Q: What does PBEsol at r2SCAN's lattice give for an interstitial O atom neighboring a substitutional Te dopant (O$_{\mathrm{i}}$–Te$_{\mathrm{Si}}$) in Si (charge +2, C1 but nearly Cs symmetry, local vibrational mode: the highest of 2, an asymmetric Si-O-Si stretch)?
A: The harmonic vibrational frequency (64-site supercell, single k-point) is 1062 1/cm.